[PBE+D3(BJ)] SnSSe, sheet (remark: doubtful): CBM depth below vacuum = 5.36 eV
[r2SCAN+rVV10] PbBr2, free-standing 2D crystal, two monolayers in the same orientation, bromine above bromine: CBM depth below vacuum = 4.15 eV
[vdW-DF] MoSe2, sheet, two layers, turned 180°, Se over Se: CBM depth below vacuum = 4.02 eV
[DFT-LDA] NiBr2, free-standing 2D crystal, 2L, parallel, top-layer Br over bottom-layer Ni: CBM depth below vacuum = 5.56 eV